We ran DFT-HSE06 on an antimony-for-silicon substitution in α-quartz SiO2 (remark: this method missed its lab check on levels) and found that its classical barrier to nonradiative capture (hole capture at charge -1) is 1.10 eV.
We ran RPBE-D3//r2SCAN+rVV10 on ZrCp(NMe2)3 adsorbed on Si(100)-(2×1), with one F on each dimer atom (coverage 0.85 per nm², reacted: split into ZrC9H17N2F (with F from the surface, on F) and C2H6N (on Si), 1 Zr-N bond opened) (remark: not checked against measurements; other products may be lower) and found that its reactive adsorption energy from the gas (negative if exothermic) is -1.43 eV.
When Ba-substituted Pbca ZrO2 (antipolar orthorhombic), Ba/(all cations) = 6.25%, compensating O vacancy site fraction = 3.12% (clamped to the polar phase's (001) plane at +2% biaxial strain, in its own lowest orientation, one quasi-random Zr30Ba2O62 cell) is calculated with r2SCAN+rVV10, the mean Bader charge of Ba is 1.55 e, the mean Bader charge of Zr is 2.67 e and the mean Bader charge of O is -1.34 e.
We ran LAK on r2SCAN geometries on an O atom (bonded to 3 In and 1 Ga at 2.00 to 2.19 Å) in a-In–Ga–Zn–O with cation ratio In:Ga:Zn = 3:2:1 (defect-free, quenched sample 6) (remark: such values missed their lab check; a learned potential made the glass; the sign means little, as η is near 1) and found that its quadrupole coupling C_Q of ¹⁷O is 3.05 MHz.
We ran DFT-PBEsol on the (3 3 -1) face of Rh (#225) (unreconstructed, vicinal to (110)) (remark: not checked against measurements) and found that its work function is 4.8 eV.
We ran DFT-HSE06 on the lanthanum-carbon pair (La_Hf–C_O) in monoclinic HfO2 (#14) (charge +2, spin 1/2, on the O site with 3 Hf at a mean 2.08 Å, about C1 symmetry, nucleus: La with 7 O at 2.23 to 2.90 Å, part of the defect, 3.22 Å from the atom with the most spin) and found that its net spin on the atom (in its Voronoi cell) is 0.012 electrons, its net p spin on the atom (in its PAW sphere) is 0.002 electrons, its net d spin on the atom (in its PAW sphere) is 0.004 electrons and its net f spin on the atom (in its PAW sphere) is 0.001 electrons.
When one N2 molecule in vitreous GeSe2 is calculated with r2SCAN on r2SCAN+rVV10 geometries (remark: not checked against measurements; a learned potential made the glass; in some cells counted from a lower form of the glass), the solution energy at the lowest site (from the free gas, negative if bound, median over 5 cells) is 0.02 eV.
We ran PBE0-D3(BJ)/SMD//B3LYP-D4 with no outer waters and a literature proton hydration energy on the aqueous half-reaction [WO2F3(H2O)]⁻ + e⁻ ⇌ [WOF3(OH)2]²⁻ (remark: the same calculation in ωB97M-V/SMD missed its lab check; the method's mean absolute error on like measurements is 0.38 V) and found that its standard reduction potential vs SHE is -1.11 V.